Simulation summary

Calculations on MgHgAs<sub>2</sub>O<sub>7</sub> (No. 5) with mBJ yield a computed band gap of 3.34 eV.